{"compound": "Rh-Co-Al compound Rh5CoAl6", "space_group": "Cmmm", "method": "WC", "electronic density of states near the Fermi level (within about 0.4 eV) [states/eV per atom]": 0.355}
{"compound": "Cs2NiH5", "space_group": "P4/mmm", "method": "r²SCAN", "electronic density of states near the Fermi level (within about 0.4 eV) [states/eV per atom]": 0.099, "Hill-averaged shear modulus GH [GPa]": 13.14, "E_VRH [GPa]": 32.44, "elastic constant C11 [GPa]": 44.33, "elastic constant C12 [GPa]": 1.50, "elastic constant C13 [GPa]": 12.81}